Simulation summary

| Formula | Case | Theory | Remark | Shortest bond length Hf-O [Å] | Longest bond length Hf-O [Å] |
|---|---|---|---|---|---|
| hydroxylated m-HfO2(-111) surface with terminal OH, bridging OH and H2O coverages of 2.3, 2.3 and 2.3 nm⁻² | surface Hf atom (bonded to 7 O; 2.0 Å below the adsorbate-free surface's top heavy atom) beside intact adsorbed Hf(NEtMe)4, θ = 0.76 nm⁻² | r2SCAN+rVV10 | at best metastable, as a reacted form is lower; a bond of the surface opens | 2.05 | 2.30 |